Calculated properties

r2SCAN meta-GGA gives W substituting for Ti in TiRu (Pm-3m) (remark: not checked against measurements) a solution energy of W relative to bulk W and bulk Ti of 1.97 eV.